the aqueous cleavage of the Si-Si bond of SiH2(OH)-SiH2CH3 (a cluster model of carbon-doped silicon) by OH⁻, 3 further explicit waters, etchant at 1 mol/L, associative path; DLPNO-CCSD(T)/CBS//B3LYP-D4 plus ωB97M-V/SMD solvation (remark: this method missed its lab check); Gibbs free energy barrier at 25 °C (largest rise from the reactants or any preceding minimum) 63.0 kJ/mol; log10 of the Eyring rate constant per bond (s⁻¹) at 25 °C and 1 M etchant 1.8
amorphous InGaZnO4 with 6.9 OH groups/nm², Cl atom (bonded to In; accepting an H bond from O; one of 2 alike) of intact adsorbed InCl3, at a coverage of 0.86/nm²; r2SCAN ΔSCF on r2SCAN+rVV10 geometries (remark: not checked against measurements; one small patch, and a learned potential made the glass; the surface is metastable, as it has a lower form; partly dissociated, with a bond stretched by over 18%; a bond of the surface opens); ΔEB(Cl 2p3/2) relative to In-bonded Cl in InCl3 gas -2.31 eV; Cl 2p3/2 XPS shift due to initial-state effects, relative to In-bound Cl in InCl3 vapor -1.26 eV; core-hole screening part of the Cl 2p3/2 CLS relative to Cl bonded to In in an isolated InCl3 molecule -1.05 eV
3C-silicon carbide, Pb substitutional on C (PbC), defect conc. 1E20/cm³, charge 0; HSE06 (partly with r2SCAN force constants) + T-matrix and Boltzmann transport (remark: the same calculation in r2SCAN missed its lab check); κL reduction at 300 K 72 %; defect contribution to the thermal resistivity at 300 K 4.7 m K/kW
hafnium silicate (space group I4_1/amd), P–vacancy defect pair (PSi–VHf), charge -1, C1 symmetry, local vibrational mode: the highest of 2 found about its light atoms, mainly a stretch of O-P; HSE06 at r2SCAN's lattice (remark: its lab check passed, but had no case like this; further local modes may be missing; may lie within the host's longitudinal optical band); harmonic frequency ω 1195 cm⁻¹
monoclinic HfO2 (space group P21/c), Si on Hf's site next to a vacancy of O, charge -1, at a 3-fold site of O, C1 symmetry; r2SCAN; mean separation of the defect's silicon atom from 2 neighbouring oxygen atoms 1.718 Å; total spin magnetic moment 1 Bohr magnetons
Σ75 (7-51)[11-2] symmetric tilt grain boundary in fluorite NiSi2; LAK + Landauer transport (remark: the same calculation in r2SCAN missed its lab check on pure metals' clean boundaries; a lower structure may exist; may depend on the cell's size); area-normalized resistance 3.69 fΩ m²; mean electron reflectance 65.9 %; G/A (Landauer) 0.1787 ×10¹⁵ S/m²
clean (010) face of orthorhombic NiSi (Pnma, shortest axis b), Cl atom (in Cl3Si; bonded to Si, and to Ni of the surface) of reacted SiCl4 (split into Cl3Si (on Ni and Si) and Cl (on Si)), at a coverage of 0.89/nm²; PBEsol ΔSCF on r2SCAN+rVV10 geometries (remark: its lab check passed, but had no case like this; the thin slab distorts; the surface is metastable, as it has a lower form; other products may be lower); Cl 2p3/2 core-electron binding energy (CEBE) from EF on a scale anchored to one measured line 199.51 eV
layered hexagonal (held flat) Al0.75Sc0.25N with Y on 8.33% of the cation sites, clamped to the wurtzite phase's (0001) plane at -1% biaxial strain, one quasi-random Al32Sc12Y4N48 cell; LDA (remark: not checked against measurements); lattice constant a 3.233 Å; unit-cell parameter c 4.530 Å
pristine Cu(100), ordered monolayer of the phosphonic acid C10H6F17O3P (R-PO(OH)2 → RPO3* + H2, R = 1H,1H,2H,2H-perfluorodecyl), packing density 3.16 molecules/nm², 1 per supercell; rev-vdW-DF2 (remark: not checked against measurements); SAM formation energy per molecule vs the unfunctionalized surface and gas-phase precursor (negative if exothermic) -1.89 eV; area-normalized reaction energy with respect to the uncoated substrate and the vapor (negative values favorable) -6.0 eV/nm²; work function Φ of the uncoated substrate 4.81 eV
cleavage of hydrogen from surface-bound CHOH, with HCO and H both staying adsorbed, on Mo3Si(110) terminated by silicon; rev-vdW-DF2 (remark: this method missed its lab check); transition-state energy relative to the adsorbed reactant 0.66 eV
diamond cubic silicon, H–N defect pair (H_i–N_i), lowest formation energy configuration for each q; HSE06 (remark: it may have changed its form); strain-induced change in formation energy of the defect in charge state 0, most favourable orientation, (001) biaxial strain of -2% 206 meV
interstitial O atom in the vicinity of the a-Al2O3/a-InGa3Zn2O8 interface, depth of 2.9 Å in amorphous Al2O3 from interface 2, 2 O neighbor(s) in charge state +2, 3 Al neighbor(s) in charge state -2; HSE06 (remark: one site in one model; the glass itself may hold the carrier; this method missed its lab check; includes rebonding); offset ΔQ of the potential energy minima in the configuration coordinate diagram, 0/-2 8.9 amu^½ Å